Calculated properties

At the MACE-MPA-0 (machine-learned potential) level, ordered YTa₀.₅Nb₀.₅O₄ (space group No. 3) shows a B0 of 138 GPa.

According to DFT-PBE, intermetallic AuCu₃ (space group No. 187) has a B0 of 139 GPa. Experimentally, AuCu3 (phase not stated) has a bulk modulus of 151.8 GPa (300 K, cubic, from single-crystal elastic constants).

At the PET-MAD-S 1.6 (machine-learned potential) level, AlGaSc₂YN₅ (space group No. 8) shows a B0 of 185 GPa.

According to EAM (force field), intermetallic PtNi₂Cu₂Al₅ (space group No. 156) has a B0 of 85 GPa.

According to PET-MAD-S 1.6 (machine-learned potential), ordered Na₀.₂₅Li₀.₇₅GaS₂ (space group No. 81) has a B0 of 45 GPa.

According to PET-MAD-S 1.6 (machine-learned potential), the yttrium scandium nitride YSc₅N₆ (space group No. 12) has a B0 of 183 GPa.

According to MACE-MPA-0+D3(BJ) (machine-learned potential), ordered Sr₀.₅Ca₀.₅TiO₃ (space group No. 225) has a B0 of 184 GPa.

At the DFT-PBEsol level, ordered Ga₀.₂₅Al₀.₇₅P₀.₂₅Sb₀.₇₅ (space group No. 6) shows a B0 of 59 GPa.

At the MACE-MPA-0 (machine-learned potential) level, intermetallic PtAuIn₄ (space group No. 166) shows a B0 of 65 GPa.

At the SevenNet-l3i5 (machine-learned potential) level, the sodium strontium cadmium antimonide Na₂SrCdSb₂ (space group No. 26) shows a B0 of 26 GPa.

According to DFT-PBE, GaAlAsSb (space group R3m) has a B0 of 52 GPa.

At the PET-OMat-S (machine-learned potential) level, Co3AlFe2 (space group P-3m1) shows a B0 of 186 GPa.

At the SevenNet-0 (machine-learned potential) level, intermetallic Fe₂CoCu (space group No. 47) (remark: doubtful: it relaxed to a cell whose proportions differ from the given one's by over 8%) shows a B0 of 167 GPa.

At the GFN1-xTB (tight binding) level, ordered Si₀.₅Ge₀.₅C₇ (space group No. 44) shows a B0 of 380 GPa.

According to DFT-PBEsol, ordered Sn₀.₅Ge₀.₂₅Si₀.₂₅ (space group No. 25) has a B0 of 56 GPa.

According to SevenNet-l3i5 (machine-learned potential), In₂Sc₆CN (space group No. 225) has a B0 of 94 GPa.

At the PET-MAD-S 1.6 (machine-learned potential) level, Hf2NbTaTiC5 (space group Imm2) shows a B0 of 245 GPa.

According to SevenNet-0 (machine-learned potential), Pt3PdSi4 (space group P21/m) has a B0 of 155 GPa.

According to MACE-MPA-0 (machine-learned potential), Sn5Sb (space group Cm) has a B0 of 47 GPa.

According to PET-OMAD-S (machine-learned potential), Ga₂InP₂As (space group No. 156) has a B0 of 68 GPa.

At the rigid-ion Morse (force field) level, SnSiO4 (space group Cmmm) shows a B0 of 259 GPa.

According to PET-OMAD-S (machine-learned potential), PdSeS (space group No. 14) has a B0 of 38 GPa.

At the optB88-vdW level, intermetallic CoIr (space group No. 123) shows a B0 of 277 GPa.

At the DFT-PBEsol level, ordered Zr₀.₅Ti₀.₅S (space group No. 99) shows a B0 of 123 GPa.